DFT (r2SCAN) run on PbTaSbO6 [P-31c] finished: electric field gradient (EFG) Vzz at antimony nuclei = 1.51 ×10²¹ V/m², asymmetry parameter η of the Sb EFG tensor = 0.00, size of the Sb NMR quadrupolar coupling CQ = 19.8 MHz, highest nuclear quadrupole resonance frequency of antimony = 5.95 MHz, electric field gradient (EFG) Vzz at oxygen nuclei = 6.05 ×10²¹ V/m², asymmetry parameter η of the O EFG tensor = 0.54
DFT (r2SCAN) run on Sr2Ni4GeSi [P-3m1] finished: electric field gradient (EFG) Vzz at strontium nuclei = -9.89 ×10²¹ V/m², asymmetry parameter η of the Sr EFG tensor = 0.00, size of the Sr NMR quadrupolar coupling CQ = 73.0 MHz, highest nuclear quadrupole resonance frequency of strontium = 12.2 MHz, electric field gradient (EFG) Vzz at germanium nuclei = 13.8 ×10²¹ V/m², asymmetry parameter η of the Ge EFG tensor = 0.00